First-principles data

monoclinic Pd2Ga2O7 (100) surface [C2/m, #12]
functional: DFT-r2SCAN
surface energy σ: 1.05 J m⁻²

orthorhombic Pt2TiO6 (100) surface [Pbcn, #60]
functional: r2SCAN+U
surface energy σ: 1.50 J m⁻²